PBEsol predicts that CaPbOPo (P4/nmm) has a ΔH<sub>mix</sub> relative to Pb<sub>2</sub>OPo (P4/nmm) and Ca<sub>2</sub>OPo (P4/nmm) of 131.8 meV per atom.